compound, space group, case, functional, remark, substitution energy [eV]
Ag6InSn, P-6m2, "Bi-for-Sn substitution, substitution level 1/6", PBEsol, -, 0.5
ordered TaSe1.5Te0.5, P-6m2, "As-for-Se substitution (site 3 of 3), substitution level 1/18", LDA, doubtful: it includes the strain energy of another functional's geometry, 1.7
black phosphorus, -, "C substitutional, substitution level 1/24", HSE06+D3(BJ), doubtful: it includes the strain energy of another functional's geometry, 2.1
TiRuFeGe, F-43m, "Si substituting for Ge, 1 in 8", r2SCAN, -, -0.9
GaGe5Mn6Zr, P-6m2, "Al-for-Ge substitution (site 4 of 4), substitution level 1/15", MACE-MPA-0 (machine-learned potential), -, -0.1
cesium nitrite, P3121, "Rb-for-Cs substitution, substitution level 1/9", LDA, doubtful: it includes the strain energy of another functional's geometry, 0.1
sulphur, P32, "Mg substitutional (site 1 of 2), substitution level 1/27", r²SCAN+D3(BJ)-ATM, -, -1.3
BiInOSc4, P21/m, "Mo-for-Sc substitution (site 1 of 3), substitution level 1/16", PBEsol, -, 3.2